Compound & System & Method & Remark & Result \\
\hline
Si(100)-(2×1), with one H on each dimer atom & etch step (*Si)2(*SiH)SnF + HF(g) → (*Si)(*SiH)SnF2 + *SiH (HF breaking the Sn-Si back bond; Sn in place of the reacting Si atom), 1.18 nm² cell & transition-state theory on RPBE//r2SCAN+rVV10 & r2SCAN+rVV10 missed its lab check on barriers & log10 of the reaction rate per free site in s⁻¹ from the gas phase at 1 Torr and 25 °C -16.6; log10 of the reaction rate per free site in s⁻¹ from the gas phase at 1 Torr and 250 °C -8.1; log10 of the reaction rate per free site in s⁻¹ from the gas phase at 1 Torr and 600 °C -3.5; log10 of the forward rate constant (s⁻¹) at 25 °C, starting from the adsorbed reactant -10.1; log10 of the forward rate constant (s⁻¹) at 250 °C, starting from the adsorbed reactant -0.2 \\
trimethylsilylated α-cristobalite SiO2(101) with 2.4 OSiMe3 and 2.4 OH per nm² & etch step (*O)Si(CH3)3 + HCl(g) → (*O)SiCl(CH3)2 + CH4(g) (HCl replacing CH3), 1.63 nm² surface cell & transition-state theory on ωB97M-V//r2SCAN+rVV10 & r2SCAN+rVV10 missed its lab check on barriers & log10 of the reaction rate per free site (s⁻¹) from the gas at 1 Torr and 25 °C -22.8; log10 of the reaction rate per free site (s⁻¹) from the gas at 1 Torr and 250 °C -12.1; log10 of the reaction rate per free site (s⁻¹) from the gas at 1 Torr and 600 °C -6.3; base-10 logarithm of the forward rate constant in s⁻¹ at 25 °C, with the adsorbed state as the initial state -20.0; base-10 logarithm of the forward rate constant in s⁻¹ at 250 °C, with the adsorbed state as the initial state -6.2; base-10 logarithm of the forward rate constant in s⁻¹ at 600 °C, with the adsorbed state as the initial state 1.1 \\